According to r²SCAN, V3W6Mo2 (space group C2/m) has a G-modulus of 120 GPa, an E of 314 GPa, a transverse contraction ratio of 0.31, a volumetric mass density of 14.4 g/cm^3, a bulk modulus of elasticity of 279 GPa and a universal elastic anisotropy (A_U) of 0.18.
According to r²SCAN, Sc2Rh4Ir2C (space group I4/mmm) has a G-modulus of 119 GPa, an E of 307 GPa, a transverse contraction ratio of 0.29, a volumetric mass density of 11.9 g/cm^3, a bulk modulus of elasticity of 241 GPa and a universal elastic anisotropy (A_U) of 0.15.